a-InGaZnO4 model prepared by cooling at 3 K/ps, O atom (bonded to 2 Ga and 1 Zn; to 2 Ga and 2 Zn without the defect; 2.65 Å from the defect) at an O vacancy holding one H (charge -1; as H on metal; the missing O was bonded to 2 In, 1 Ga and 1 Zn; nearest metals In at 1.3 Å, In at 2.1 Å, Ga at 2.3 Å, Zn at 2.7 Å and Ga at 3.4 Å) by DFT-r2SCAN (remark: not checked against measurements; a learned potential made the glass; metals trap two of the electrons, and in HSE06 such forms are almost never as stable as charge +1; without the cell's charged background, about 0.2 eV higher per unit of positive charge; with the core hole its sign may differ) => initial-state O 1s binding energy relative to the average for oxygen in the defect-free film 0.24 eV, initial-state O 1s core-level binding energy shift relative to the same atom in the defect-free structure 0.21 eV